Crystal & Case & Functional & Remark & Result \\
\hline
amorphous form of InGaZnO$_4$ & O atom (bonded to 1 In, 1 Ga and 2 Zn; 3.69 Å from the defect) at an O vacancy (charge +2; the missing O was bonded to 1 Ga and 2 Zn; nearest metals Zn at 2.6 Å, Zn at 2.8 Å, Zn at 2.9 Å, Ga at 2.9 Å and Ga at 3.5 Å) & HSE06 on r²SCAN geometries & such values missed their lab check; a learned potential made the glass & ¹⁷O NMR quadrupolar coupling parameter C_Q 3.84 MHz \\
gaseous NBr & name: nitrogen monobromide & ωB97X-D3(BJ) & - & N–Br separation 1.769 Å \\
one Ti atom on free-standing monolayer GaS with one S vacancy in the upper face & - & rev-vdW-DF2 on r²SCAN+rVV10 geometries & not checked against measurements; a trap on the path costs more to leave; from below, a trap on the path costs more to leave; leaving the opening costs more & penetration barrier from above, relative to the landing site 1.36 eV; bottom-to-top penetration barrier (E$_b$) from the as-landed adsorbed state 0.37 eV \\
amorphous InGaZnO_x (In/Ga/Zn molar ratio 1/2/1) & O atom (bonded to 3 Ga; to 3 Ga and 1 Zn without the defect; 3.59 Å from the defect) at an O vacancy holding two H (charge +2; as one H on metal and a hydroxyl; the missing O was bonded to 2 In, 1 Ga and 1 Zn; nearest metals Zn at 2.0 Å, Ga at 2.1 Å, In at 2.5 Å, In at 2.9 Å and Ga at 3.2 Å) & HSE06 on r²SCAN geometries & such values missed their lab check; a learned potential made the glass & ¹⁷O NMR quadrupolar coupling parameter C_Q 3.90 MHz \\
reaction MoH(Cp)* → Mo(Cp)* + H* on Mo(111) & - & harmonic transition-state theory on rev-vdW-DF2 & this method missed its lab check on barriers & log10 of the forward rate constant in s⁻¹ at 200 °C 11.9; log10 of the forward rate constant in s⁻¹ at 300 °C 12.1; log10 of the forward rate constant in s⁻¹ at 400 °C 12.3; log10 of the reverse rate constant in s⁻¹ at 300 °C, per site at unit coverages 10.5 \\
La,Si-codoped t-HfO$_2$ (P42/nmc) with 6.25% La and 3.12% Si on the cation sublattice and 1.56% of O sites vacant for charge compensation & stress-free, Hf$_{29}$La$_2$SiO$_{63}$ SQS supercell, one configuration & r²SCAN+rVV10 & the tetragonal cell is distorted, and is tetragonal only on average & volume per cation 33.60 Å³ \\
Mo_1 on clean NiAl(110) & - & transition-state theory on RPBE with r²SCAN+rVV10's prefactor & the same calculation in r2SCAN+rVV10 missed its lab check on barriers; functionals disagree on its spin & Γ$_{hop}$ per path in the second easiest direction at 25 °C 53000 s⁻¹; Γ$_{hop}$ per path in the second easiest direction at 100 °C 1.7e+06 s⁻¹; Γ$_{hop}$ per path in the second easiest direction at 250 °C 8.7e+07 s⁻¹; Γ$_{hop}$ per path in the second easiest direction at 400 °C 7.8e+08 s⁻¹ \\
CHOH(ads) → COH(ads) + H(ads) on the Ir(111) surface & - & harmonic transition-state theory on rev-vdW-DF2 & this method missed its lab check on barriers & log10 of the forward rate constant in s⁻¹ at 200 °C 9.2; log10 of the forward rate constant in s⁻¹ at 300 °C 9.8; log10 of the forward rate constant in s⁻¹ at 400 °C 10.1; log10 of the reverse rate constant in s⁻¹ at 300 °C, per site at unit coverages 2.9 \\
Al(CH$_3$CH(CH$_3$)O)Cl* decomposition to AlCl* and CH$_3$CH(CH$_3$)O* on the Al termination of Al$_3$Ti(110) & - & harmonic transition-state theory on optB88-vdW//rev-vdW-DF2 & the same calculation in rev-vdW-DF2 missed its lab check on barriers; the saddle has no imaginary mode on a rigid slab & log10 of the forward rate constant in s⁻¹ at 200 °C 5.0; log10 of the forward rate constant in s⁻¹ at 300 °C 6.4; log10 of the forward rate constant in s⁻¹ at 400 °C 7.3; log10 of the reverse rate constant in s⁻¹ at 300 °C, per site at unit coverages 10.7 \\
the gas-phase dissociation CClBr2I → CClBr2 + I & - & B2GP-PLYP-D3(BJ)//ωB97X-D3(BJ) & not checked against measurements & bond strength (BDE, 0 K) 1.66 eV \\
clean ruthenium (0001) surface & reaction [C5H6O2]H* + HfCp(NMe2)3 → [C5H6O2]Hf(C5H5)(NMe2)2* + HNMe2 (HfCp(NMe2)3 = (cyclopentadienyl)tris(dimethylamido)hafnium) at a full inhibitor layer of acetylacetone (enol) (bound by Hacac → C5H7O2* + ½ H2; 2.5 per nm²), less one molecule per cell,, 10 Pa gas pressure, 1.57 nm² cell & transition-state theory on optB88-vdW//r²SCAN+rVV10 & not checked against measurements; with estimated vibrations & activation energy for reaction out of the adsorbed state from the Arrhenius equation at 250 °C 0.07 eV; log10 k$_{fwd}$ (k$_{fwd}$ in s⁻¹, adsorbed reactant) at 250 °C 7.7; log10 of the backward rate constant (s⁻¹) at 250 °C 7.6; 250 °C desorption rate constant of the gaseous product, as log10(k/s⁻¹) 12.7; base-10 logarithm of the reactive sticking coefficient, 250 °C -0.6 \\
Si dangling bond (backed by two Si and one O) with Sb in place of the Si near the interface of HfO2 on Si(001) & distance from interface 1 0.5 Å, within Si, upper (001) face adjoining HfO$_2$ & HISS & one site in one model; not checked against measurements & passivation reaction energy (negative if exothermic) exchanging atoms with rhombohedral Sb and Si (Fermi level at mid-gap of Si) -0.16 eV \\